Simulation summary

Zr2N (0001) [P-3m1], slab: large | RPBE | RPBE Ead(CO) -2.51 eV